DFT results

rev-vdW-DF2//r2SCAN+rVV10 gives the reaction [C4H7O2]* + Ru(EtCp)2 → EtCp* + [C4H7O2]Ru(EtCp) (Ru(EtCp)2 = bis(ethylcyclopentadienyl)ruthenium) at a full inhibitor layer of butanoic acid (bound by nPrCOOH + OH* → C4H7O2* + H2O; 3.4 per nm²) on a-SiO<sub>2</sub> slab with 4.1 surface OH per nm² (1.45 nm² of surface per supercell) (remark: not checked against measurements; one patch of a glass that a learned potential made; the by-product is still bonded; the slab has a lower form) an energy of the intermediate complex still containing the by-product with respect to the isolated reactants of 2.17 eV. RPBE//rev-vdW-DF2 gives SiHCl<sub>3</sub>(ads) → SiCl<sub>3</sub>(ads) + H(ads) on the Co(0001) surface (remark: not checked against measurements) a ΔE of reaction with adsorbates at infinite separation of -1.01 eV. r2SCAN+rVV10 gives the reaction [C4H10O3P]H* + Hf(MeCp)2Me(OMe) → [C4H10O3P]Hf(MeCp)2(OMe)* + CH4 (Hf(MeCp)2Me(OMe) = methoxo(methyl)bis(methylcyclopentadienyl)hafnium) at a full inhibitor layer of butylphosphonic acid (bound by BuPO3H2 → PC4H10O3* + ½ H2; 5.4 per nm²), less one molecule per cell, on clean (110) surface of tungsten (1.48 nm² of surface per supercell) (remark: not checked against measurements; a spectator ligand has slipped on or left its metal; the reference layer relaxed to a lower form) a ΔE<sub>r</sub> for forming the adsorbed products from the non-interacting reactants of 0.47 eV and a reaction energy to the fully separated products, referenced to the separated reactants of 0.35 eV. rev-vdW-DF2//r2SCAN+rVV10 gives the etch step *MoOCl2 + *Cl → MoOCl3(g) (the Mo is an adatom, and takes Cl from the terrace) on Mo(110) at a terrace loading of 3.6 Cl/nm² (periodic surface cell, 1.12 nm² in area) (remark: not checked against measurements; the product is barely a minimum) a ΔE<sub>r</sub> for forming the adsorbed products, before they desorb of 0.74 eV. rev-vdW-DF2 gives the reaction CH2NH* → CH2* + NH* on Si/Ti-terminated C54-TiSi2(131) (axes a < b < c) (remark: not checked against measurements) a ΔE of reaction with adsorbates at infinite separation of -1.03 eV. rev-vdW-DF2//r2SCAN+rVV10 predicts that the reaction HfCp(NMe2)3 → C11H22HfN3* + H* (by C-H scission; HfCp(NMe2)3 = (cyclopentadienyl)tris(dimethylamido)hafnium) at a full inhibitor layer of 1,3-dimethylimidazol-2-ylidene (bound by IMe → C5H7N2* + ½ H2; 3.8 per nm²), less one molecule per cell, on clean (0001) surface of ruthenium (1.57 nm² of surface per supercell) (remark: not checked against measurements; a product has no bond to the surface, and might desorb) has a ΔE<sub>r</sub> for forming the adsorbed products from the non-interacting reactants of 0.20 eV. optB88-vdW//rev-vdW-DF2 gives the reaction cyclo[CH(SiCl)CHCHCHCH]* → cyclo[CH(Si)CHCHCHCH]* + Cl* on Si-terminated TiSi(210) (axes b < c < a) (remark: not checked against measurements) a ΔE of reaction with adsorbates at infinite separation of 0.22 eV. r2SCAN+rVV10//rev-vdW-DF2 gives CH<sub>3</sub>OH(ads) → CH<sub>2</sub>OH(ads) + H(ads) on Ir(111) at a F precoverage of 3.9 nm⁻² (slab area 1.03 × 10⁻¹⁴ cm² per cell) (remark: not checked against measurements) a ΔE of reaction with adsorbates at infinite separation of -0.12 eV. optB88-vdW//rev-vdW-DF2 gives the reaction RhO(EtCp)* → Rh(EtCp)* + O* on Rh(211) (remark: this method puts whole depositions too far uphill; a bond is so stretched that an adsorbate may be little more than its pieces) a ΔE of reaction with adsorbates at infinite separation of -0.05 eV. r2SCAN+rVV10 predicts that the reaction SiH2Cl* → SiHCl* + H* (decomposition of an adsorbed fragment; the group's H moves to a surface Si atom that is three or more bonds from its site, and its Si atom bonds to a surface Si atom that is two bonds from its site) at the two atoms of one dimer (Si-SiH2Cl and Si-Cl) on otherwise clean Si(001)-2×1, with one P atom in the nearest like top site that isn't bonded to the site (2.36 nm² cell) (remark: not checked against measurements; a bare dimer is flat rather than buckled in some state) has a reaction energy ΔE of -0.72 eV and a ΔE<sub>r</sub> (product at best site found) of -0.96 eV. rev-vdW-DF2 gives the reaction Al(hfac)I* → AlI* + hfac* on Al-terminated θ-CuAl2(001) (hfac: hexafluoroacetylacetonate) (remark: this method puts whole depositions too far uphill; the surface itself rearranges) a ΔE of reaction with adsorbates at infinite separation of 0.18 eV. rev-vdW-DF2 predicts that bond scission in SiFCH3* yielding SiCH3* + F* on hexagonal MoSi2(10-11) terminated by Si atoms (remark: not checked against measurements) has a ΔE of reaction with adsorbates at infinite separation of -0.13 eV. optB88-vdW//rev-vdW-DF2 gives surface decomposition of CH<sub>3</sub>N* to CH<sub>2</sub>N* + H* on the Al termination of Al<sub>3</sub>Ta(110) (remark: not checked against measurements) a ΔE of reaction with adsorbates at infinite separation of 1.05 eV. RPBE//rev-vdW-DF2 predicts that surface decomposition of CHNH* to CNH* + H* on the Si termination of TaSi<sub>2</sub>(10-12) (remark: not checked against measurements) has a ΔE of reaction with adsorbates at infinite separation of 0.11 eV. HSE06-D3(BJ)//r2SCAN+rVV10 predicts that the reaction O-H* + SiH3Me → O-SiH2Me* + H2 (SiH3Me = methylsilane) on a-Si<sub>2</sub>N<sub>2</sub>O surface with 1.7 NH<sub>2</sub> nm⁻², 3.4 OH nm⁻² and 3.4 NH nm⁻² (1.18 nm² of surface per supercell) (remark: not checked against measurements; its edge-sharing tetrahedra may be unusually reactive; one patch of a glass that a learned potential made; the gaseous product is hardly bound there; the slab has a lower form) has a ΔE<sub>r</sub> for forming the adsorbed products from the non-interacting reactants of -1.09 eV. r2SCAN on r2SCAN+rVV10 geometries gives the reaction Si-O + H2O → Si-OH + H-O of one molecule with one Si-O bond in SiOₓ (amorphous, x = 1.5, cell formula Si<sub>44</sub>O<sub>66</sub>) (lowest located in a site search for this bond type) (remark: the same calculation in r2SCAN+rVV10 missed its lab check on reaction energies; the glass is a bond-switching model) an energy of reaction from the separated gas molecule and glass, negative when energetically favored of -0.25 eV.